trigonal MoSeTe3W (P3m1), neutral W-on-Mo antisite, 24 atoms per supercell / rev-vdW-DF2 / mean outward shift of the defect site's first shell of neighbours: 0.000 Å / largest shift of a host atom: 0.010 Å
tetragonal cesium superoxide, Ba-on-Cs substitution, 1 out of 8 / PBEsol (remark: doubtful) / density of states within about 0.4 eV of the Fermi level: 1.146 states/eV per atom
monoclinic Mo4S6SeTe (Pm), Bi-on-S substitution (site 5 of 6), 1 out of 12 / PBE+D3(BJ) (remark: doubtful: the moment doesn't fit the electron count, so bands are partly filled on this k-mesh) / net spin moment of the cell: 0.688 μB / largest spin moment on one atom: 0.109 μB
monoclinic Al3As10Ga2In5 (Pm) / HSE06 / calculated band gap: 0.99 eV
VNi2, (001) film, about 8 Å thick, with Ag for the outermost Ni / PBEsol / density of states within about 0.2 eV of the Fermi level: 0.863 states/eV per atom
indium(III) phosphide (InP), (110)-oriented slab, thickness ≈ 8 Å / PW91 / density of states within about 0.2 eV of the Fermi level: 0.335 states/eV per atom
PdTaNbS6 (Cm), neutral S vacancy (site 1 of 6), 27-atom cell / PBE / density of states within about 0.4 eV of the Fermi level: 0.268 states/eV per atom
rhombohedral B2MnO6V (R-3), In-on-vanadium substitution, 1 out of 4 / HSE03 / net spin moment of the cell: 22 μB / largest spin moment on one atom: 4.098 μB
tetragonal BaLi4N2 (110) (I4_1/amd), 4.1-Å-thick slab / PBEsol / work function: 2.86 eV
monoclinic zirconium dioxide (010) (P2_1/c), 13.1-Å-thick slab / PBE / ionization potential: 3.62 eV
cubic CaH6OsSr (110) (F-43m), 10.4-Å-thick slab / r²SCAN / surface energy: 0.80 J/m2
Pt5Rh3 (I4/mmm), neutral Rh vacancy (next to 10 Pt and 2 Rh), under -0.5% of biaxial strain in the (001) plane, 32-atom cell, Rh-rich / r²SCAN / formation energy: 0.71 eV